Computed values

| formula | space group | lab value | functional | remark | result |
|---|---|---|---|---|---|
| LaErPAs | #160 | - | SevenNet-0 (machine-learned potential) | - | volume 26 Å³ per atom |
| MgZn7O8 | #160 | - | SevenNet-l3i5+D3(BJ) (machine-learned potential) | - | volume 12 Å³ per atom |
| skippenite (Bi2Se2Te) | #166 | formation enthalpy -128 kJ/mol | DFT (LDA) | doubtful: it includes the strain energy of another functional's geometry | energy of formation -0.3 eV per atom |
| V2WMoTe8 | #156 | - | rev-vdW-DF2 | - | energy of formation -0.2 eV per atom |